## Ho<sub>4</sub>MgS<sub>7</sub> (C2/m, No. 12)
r²SCAN+rVV10 results
crystallographic density D<sub>x</sub>: 5.79 g/cm³
formation energy ΔE<sub>cp</sub> relative to the most competing phases: 32 meV per atom

## TbAgTe<sub>2</sub> (P-42<sub>1</sub>m, No. 113)
r²SCANh results
crystallographic density D<sub>x</sub>: 7.22 g/cm³
formation energy ΔE<sub>cp</sub> relative to the most competing phases: -2 meV per atom

## SrHfP<sub>2</sub> (R-3m, No. 166)
HSE results
crystallographic density D<sub>x</sub>: 6.01 g/cm³
formation energy ΔE<sub>cp</sub> relative to the most competing phases: -44 meV per atom

## Ga<sub>2</sub>SiS (I-42d, No. 122)
r²SCAN results
crystallographic density D<sub>x</sub>: 3.85 g/cm³
formation energy ΔE<sub>cp</sub> relative to the most competing phases: 51 meV per atom
E<sub>coh</sub> per atom: 3.66 eV atom⁻¹

## antiperovskite Ni<sub>3</sub>CuN
r²SCAN results
crystallographic density D<sub>x</sub>: 8.30 g/cm³
E<sub>coh</sub> per atom: 4.55 eV atom⁻¹
DOS at E<sub>F</sub>: 0.647 per eV per atom

## NaNbO(P2O7) (P21/c)
r²SCAN results
crystallographic density D<sub>x</sub>: 2.91 g/cm³
formation energy ΔE<sub>cp</sub> relative to the most competing phases: 26 meV per atom
E<sub>coh</sub> per atom: 5.63 eV atom⁻¹

## willemite-type Zn<sub>2</sub>GeO<sub>4</sub>
r²SCAN results
crystallographic density D<sub>x</sub>: 4.78 g/cm³
formation energy ΔE<sub>cp</sub> relative to the most competing phases: 8 meV per atom
E<sub>coh</sub> per atom: 4.34 eV atom⁻¹
expt.: density 4.823 g/cm³ (R-3)

## Pd<sub>5</sub>ZnS (P4/mmm, No. 123)
r²SCAN results
crystallographic density D<sub>x</sub>: 10.02 g/cm³
formation energy ΔE<sub>cp</sub> relative to the most competing phases: 5 meV per atom
E<sub>coh</sub> per atom: 3.92 eV atom⁻¹
DOS at E<sub>F</sub>: 0.31 per eV per atom

## K<sub>5</sub>AsS<sub>4</sub>Br<sub>2</sub> (Amm2, No. 38)
r²SCAN+rVV10 results
crystallographic density D<sub>x</sub>: 2.41 g/cm³
formation energy ΔE<sub>cp</sub> relative to the most competing phases: 62 meV per atom
E<sub>coh</sub> per atom: 3.21 eV atom⁻¹

## SrPrCoO<sub>4</sub> (I4mm, No. 107)
r²SCAN results
crystallographic density D<sub>x</sub>: 6.67 g/cm³
formation energy ΔE<sub>cp</sub> relative to the most competing phases: -25 meV per atom

## LaY3S6 (P21/m)
r²SCAN+rVV10 results
crystallographic density D<sub>x</sub>: 4.16 g/cm³
formation energy ΔE<sub>cp</sub> relative to the most competing phases: -9 meV per atom
E<sub>coh</sub> per atom: 6.05 eV atom⁻¹

## Ti<sub>4</sub>ZnN<sub>2</sub> (P6<sub>3</sub>/mmc, No. 194)
r²SCAN results
crystallographic density D<sub>x</sub>: 5.30 g/cm³
formation energy ΔE<sub>cp</sub> relative to the most competing phases: 52 meV per atom
E<sub>coh</sub> per atom: 5.49 eV atom⁻¹
DOS at E<sub>F</sub>: 0.45 per eV per atom

## Sc<sub>4</sub>ZrN<sub>5</sub> (I4/m, No. 87)
r²SCAN results
crystallographic density D<sub>x</sub>: 4.93 g/cm³
formation energy ΔE<sub>cp</sub> relative to the most competing phases: -1 meV per atom
E<sub>coh</sub> per atom: 6.75 eV atom⁻¹
DOS at E<sub>F</sub>: 0.15 per eV per atom

## Hf<sub>5</sub>TaFe<sub>6</sub> (Cmmm, No. 65)
r²SCAN results
crystallographic density D<sub>x</sub>: 12.80 g/cm³
formation energy ΔE<sub>cp</sub> relative to the most competing phases: 73 meV per atom
E<sub>coh</sub> per atom: 5.77 eV atom⁻¹
DOS at E<sub>F</sub>: 0.34 per eV per atom

## CrIr<sub>3</sub> (P-6m2, No. 187)
r²SCAN results
crystallographic density D<sub>x</sub>: 18.89 g/cm³
formation energy ΔE<sub>cp</sub> relative to the most competing phases: 170 meV per atom
E<sub>coh</sub> per atom: 6.29 eV atom⁻¹
DOS at E<sub>F</sub>: 0.90 per eV per atom

## Y<sub>4</sub>SbSe<sub>3</sub> (R-3m, No. 166)
r²SCAN results
crystallographic density D<sub>x</sub>: 5.85 g/cm³
formation energy ΔE<sub>cp</sub> relative to the most competing phases: 14 meV per atom
E<sub>coh</sub> per atom: 5.18 eV atom⁻¹
DOS at E<sub>F</sub>: 0.45 per eV per atom

## YCu4Si2 (Cmmm)
r²SCAN results
crystallographic density D<sub>x</sub>: 6.56 g/cm³
formation energy ΔE<sub>cp</sub> relative to the most competing phases: 35 meV per atom
E<sub>coh</sub> per atom: 4.57 eV atom⁻¹
DOS at E<sub>F</sub>: 0.27 per eV per atom

## C15 TaV<sub>2</sub>
r²SCAN results
crystallographic density D<sub>x</sub>: 10.50 g/cm³
formation energy ΔE<sub>cp</sub> relative to the most competing phases: 15 meV per atom
E<sub>coh</sub> per atom: 5.89 eV atom⁻¹
DOS at E<sub>F</sub>: 1.72 per eV per atom

## Bi<sub>2</sub>Ga<sub>4</sub>O<sub>9</sub> (Pbam, No. 55)
r²SCAN results
crystallographic density D<sub>x</sub>: 7.14 g/cm³
formation energy ΔE<sub>cp</sub> relative to the most competing phases: -21 meV per atom
E<sub>coh</sub> per atom: 4.61 eV atom⁻¹

## ScNbGaC (P6<sub>3</sub>mc, No. 186)
r²SCAN results
crystallographic density D<sub>x</sub>: 5.91 g/cm³
formation energy ΔE<sub>cp</sub> relative to the most competing phases: 35 meV per atom
E<sub>coh</sub> per atom: 5.91 eV atom⁻¹
DOS at E<sub>F</sub>: 0.27 per eV per atom

## V<sub>6</sub>AlGe (Pm-3, No. 200)
r²SCAN results
crystallographic density D<sub>x</sub>: 6.24 g/cm³
formation energy ΔE<sub>cp</sub> relative to the most competing phases: 53 meV per atom
E<sub>coh</sub> per atom: 4.72 eV atom⁻¹
DOS at E<sub>F</sub>: 1.09 per eV per atom

## Th<sub>2</sub>PbC (P6<sub>3</sub>/mmc, No. 194)
r²SCAN results
crystallographic density D<sub>x</sub>: 11.06 g/cm³
formation energy ΔE<sub>cp</sub> relative to the most competing phases: 16 meV per atom
E<sub>coh</sub> per atom: 6.07 eV atom⁻¹
DOS at E<sub>F</sub>: 0.53 per eV per atom

## ScTiN<sub>2</sub> (I4<sub>1</sub>/amd, No. 141)
r²SCAN results
crystallographic density D<sub>x</sub>: 4.86 g/cm³
formation energy ΔE<sub>cp</sub> relative to the most competing phases: 26 meV per atom
E<sub>coh</sub> per atom: 6.61 eV atom⁻¹
DOS at E<sub>F</sub>: 0.33 per eV per atom

## Ba<sub>2</sub>GdNbO<sub>6</sub> (I4/m, No. 87)
r²SCAN results
crystallographic density D<sub>x</sub>: 6.71 g/cm³
formation energy ΔE<sub>cp</sub> relative to the most competing phases: -56 meV per atom
E<sub>coh</sub> per atom: 6.50 eV atom⁻¹

## LaGe (Pnma)
GGA-PBEsol results
crystallographic density D<sub>x</sub>: 6.78 g/cm³
formation energy ΔE<sub>cp</sub> relative to the most competing phases: 20 meV per atom
DOS at E<sub>F</sub>: 0.86 per eV per atom

## Sc6Mg2N (Fm-3m)
r²SCAN results
crystallographic density D<sub>x</sub>: 2.90 g/cm³
formation energy ΔE<sub>cp</sub> relative to the most competing phases: 33 meV per atom
E<sub>coh</sub> per atom: 4.07 eV atom⁻¹
DOS at E<sub>F</sub>: 0.67 per eV per atom

## HgIn2Se3 (C2/m)
r²SCAN+rVV10 results
crystallographic density D<sub>x</sub>: 5.91 g/cm³
formation energy ΔE<sub>cp</sub> relative to the most competing phases: 56 meV per atom
E<sub>coh</sub> per atom: 2.86 eV atom⁻¹

## Sr<sub>5</sub>Sn<sub>3</sub> (I4/mcm, No. 140)
r²SCAN results
crystallographic density D<sub>x</sub>: 4.33 g/cm³
formation energy ΔE<sub>cp</sub> relative to the most competing phases: 4 meV per atom
E<sub>coh</sub> per atom: 3.10 eV atom⁻¹
DOS at E<sub>F</sub>: 0.17 per eV per atom

## HfTi<sub>2</sub>N<sub>3</sub> (Immm, No. 71)
GGA-PBEsol results
crystallographic density D<sub>x</sub>: 8.68 g/cm³
formation energy ΔE<sub>cp</sub> relative to the most competing phases: 34 meV per atom
DOS at E<sub>F</sub>: 0.39 per eV per atom

## Cu<sub>3</sub>TaSe<sub>3</sub>S (R3m, No. 160)
r²SCAN+D4 results
crystallographic density D<sub>x</sub>: 6.11 g/cm³
formation energy ΔE<sub>cp</sub> relative to the most competing phases: -1 meV per atom

## IrSb2 (P21/c)
r²SCAN+rVV10 results
crystallographic density D<sub>x</sub>: 10.90 g/cm³
formation energy ΔE<sub>cp</sub> relative to the most competing phases: -87 meV per atom
E<sub>coh</sub> per atom: 4.83 eV atom⁻¹
expt.: density 11.17 g/cm³ (arsenopyrite, 298 K)

## Zn<sub>2</sub>Sn<sub>3</sub>O<sub>8</sub> (P4<sub>3</sub>32, No. 212)
r²SCAN results
crystallographic density D<sub>x</sub>: 6.30 g/cm³
formation energy ΔE<sub>cp</sub> relative to the most competing phases: 43 meV per atom
E<sub>coh</sub> per atom: 4.48 eV atom⁻¹